crystal	space group	method	remark	ω_max(Γ) [cm⁻¹]
Al5P2Sb3	I-4m2	PET-MAD-S 1.6 (machine-learned potential)	without LO-TO splitting	407